## tetragonal zinc molybdenum oxide (ZnMoO₄) (space group I4₁/a)
vdW-DF3-opt2 results
hole mass (harmonic mean over directions): 3.393 m_e

## orthorhombic lanthanum indium sulfide (LaInS₂) (space group Amm2)
mBEEF results
remark: doubtful: the gap is so narrow that the bands may be inverted
hole mass (harmonic mean over directions): 0.346 m_e

## monoclinic silver lead sulfide (Ag₂Pb₂S₃) (space group C2/m)
rVV10 results
hole mass (harmonic mean over directions): 0.517 m_e

## triclinic MgZn₃Ge₄As₈ (space group P1)
DFT-PBEsol results
remark: doubtful: the gap is so narrow that the bands may be inverted
hole mass (harmonic mean over directions): 0.063 m_e

## LaIBr2 (space group Cmc21)
vdW-DF3-opt2 results
hole mass (harmonic mean over directions): 0.731 m_e
highest zone-centre vibration of the computed cell: 164.4 cm⁻¹
energy of mixing from LaI3 and LaBr3 in the Cmcm structure: 9.456 meV/atom

## monoclinic CsRbHfCl₂I₄ (space group Cm)
DFT (LDA) results
hole mass (harmonic mean over directions): 1.242 m_e
energy of mixing from Rb2HfCl2I4 and Cs2HfCl2I4 in the C2/m structure: 1.776 meV/atom

## monoclinic indium tin oxide (In₄SnO₈) (space group C2/m)
DFT-r2SCAN results
remark: doubtful
hole mass (harmonic mean over directions): 3.729 m_e

## tetragonal lithium gallium tin sulfide (LiGaSnS₄) (space group I4̄)
r²SCAN+SOC results
hole mass (harmonic mean over directions): 0.741 m_e

## monoclinic lead tin telluride (Pb₅SnTe₆) (space group C2/m)
DFT-PBEsol results
hole mass (harmonic mean over directions): 0.092 m_e
shear modulus (Hill average): 27.84 GPa
Young's modulus (Hill average): 69.23 GPa
Poisson's ratio (Hill average): 0.243
longitudinal speed of sound in a polycrystal: 3.195 km/s

## Cd2Si2PSb3 (space group C2)
LAK results
hole mass (harmonic mean over directions): 0.165 m_e

## tetragonal MgBeSi₂As₄ (space group I4̄)
GLLB-SC results
hole mass (harmonic mean over directions): 0.284 m_e

## monoclinic Ca₃In₃S₃ICl₂ (space group Cm)
optB88-vdW results
hole mass (harmonic mean over directions): 0.691 m_e

## monoclinic BaSr₂Pb₃Se₄S₂ (space group C2)
DFT-r2SCAN results
hole mass (harmonic mean over directions): 0.384 m_e
highest zone-centre vibration of the computed cell: 204.8 cm⁻¹
energy of mixing from BaSr2Pb3S6 and BaSr2Pb3Se6 in the C2/m structure: 6.914 meV/atom

## Sr4TeSe3 (space group Pmmm)
DFT-r2SCAN results
hole mass (harmonic mean over directions): 0.464 m_e

## tetragonal niobium bismuth oxide (NbBiO₅) (space group P4/n)
DFT (LDA) results
remark: doubtful: the gap is so narrow that the bands may be inverted
hole mass (harmonic mean over directions): 2.699 m_e

## Lu2Sc3In2N7 (space group R3m)
DFT-r2SCAN results
hole mass (harmonic mean over directions): 0.437 m_e